Task: estimate the rMS-RPBEl result for tetragonal PtNi$_{2}$Al (I-4m2, #119).
Answer: V/N 12 A^3/atom

Task: estimate the PBEsol result for rhombohedral Co$_{2}$NiGe$_{2}$ (R3m, #160) (under an applied pressure of 4 GPa).
Answer: electronic density of states near the Fermi level (within about 0.2 eV) 0.490 states/eV per atom

Q: What does MACE-MPA-0 (machine-learned potential) give for rhombohedral CsKS (R-3m, #166)?
A: The E$_{f}$ is -1.0 eV/atom.

Q: What does HSE06 give for Y2Ru2Zn (Immm)?
A: The V/N is 20 A^3/atom.

Task: estimate the HSE06 result for triclinic sodium tribromide (NaBr$_{3}$) (P-1, #2).
Answer: lowest q = 0 optical phonon frequency ν$_{opt}$ (minus sign if imaginary) 21.72 cm^-1

Q: What does r2SCAN give for orthorhombic Cd$_{2}$Hg$_{2}$S$_{3}$Se (Amm2, #38)?
A: The D$_{calc}$ is 6.265 g/cm^3, the mean nearest-neighbour distance is 2.564 Å, the a-axis lattice constant is 4.224 Å, the b-axis lattice constant is 8.450 Å, the lattice constant c is 11.90 Å and the average nearest-neighbor distance at the 4-coordinate Hg site is 2.595 Å.

Q: What does r2SCAN give for rhombohedral ordered In$_{1.5}$Al$_{0.5}$Se$_{3}$ (R3, #146) (-0.75% (0001) biaxial strain) (remark: without LO-TO splitting)?
A: The highest-frequency Γ mode without LO–TO splitting is 259 cm^-1.

Task: estimate the MACE-MPA-0 (machine-learned potential) result for orthorhombic platinum manganese (MnPt) (Pmma, #51) (remark: not the ground state).
Answer: lowest q = 0 optical phonon frequency ν$_{opt}$ (minus sign if imaginary) 56.47 cm^-1